Computed values

| Formula | Symmetry | System | Method | Result |
|---|---|---|---|---|
| orthorhombic ZrCuAu2 intermetallic | Pmmn | 197Au Mössbauer parameters | r²SCAN | nuclear quadrupole splitting of Au 0.96 mm/s; main component V_zz of the EFG tensor at Au 8.97 ×10²¹ V/m²; quadrupole asymmetry parameter for gold 0.22 |
| Pnma Bi2S3(100) on P4/n SrBr2(001) | - | - | r2SCAN+rVV10 with HSE06 band edges | conduction band discontinuity ΔE_c (positive if higher in the film) -3.26 eV |
| Mg2Pd9Au | P4/mmm | 197Au Mössbauer spectrum | r²SCAN | nuclear quadrupole splitting of Au 0.09 mm/s; main component V_zz of the EFG tensor at Au 0.81 ×10²¹ V/m²; quadrupole asymmetry parameter for gold 0.00 |
| orthorhombic rubidium gold plutonium sulfide (RbAuPuS3) | Cmcm | - | r2SCAN+rVV10 | Au quadrupolar coupling constant C_Q (absolute value) 295 MHz; highest NQR transition frequency for Au 149 MHz |